DFT results

## Si, osmium interstitial, charge +1, spin 1/2, about D2d symmetry, nucleus: Si with 4 Si at 2.36 to 2.38 Å and 1 Os at 2.75 Å, 2.75 Å from the atom with the most spin, mean of 2 alike
HSE06 results
remark: sensitive to the k-mesh
net spin on the atom (in its Voronoi cell): 0.017 electrons
net s spin on the atom (in its PAW sphere): -0.001 electrons
net p spin on the atom (in its PAW sphere): -0.005 electrons
net d spin on the atom (in its PAW sphere): 0.008 electrons